Computed values

formula	symmetry	functional	lowest zone-centre optic mode frequency (negative when imaginary) [cm-1]
Zr2Ga	I4/mcm	MACE-MPA-0 (machine-learned potential)	73.29